r²SCAN+rVV10 gives monoclinic CuP₂MoSe₆ in C2/m, no. 12 an atomic volume of 21.7 Å³/atom.